formula & case & method & remark & log10 of the equilibrium fractional coverage by the intact molecule, ignoring reactions (250 °C) \\
\hline
SiOCH, modeled as methylated amorphous SiO$_{2}$ with 2.8 Si-CH$_{3}$ and 1.4 OH per nm² & (ethylcyclopentadienyl)(pyrrolyl)ruthenium adsorbed on a full inhibitor layer of (dimethylamino)trimethylsilane (bound by SiMe3(NMe2) + H* → SiC3H9* + C2H7N; 0.7 per nm²), surface cell area 1.45 nm², p = 10 Pa & transition-state theory on rev-vdW-DF2//r²SCAN+rVV10 & not checked against measurements; one patch of a glass that a learned potential made; the slab may have a lower form; with estimated vibrations & -9.0 \\